DFT results

[HSE06 on r2SCAN geometries] amorphous InGaZnO4 quenched at 270 K/ps, O atom (bonded to 3 In and 1 Ga at 1.98 to 2.25 Å), pristine, quenched model 5 (remark: such values missed their lab check; a learned potential made the glass; the sign means little, as η is near 1): nuclear quadrupole coupling constant C_Q of ¹⁷O = 1.06 MHz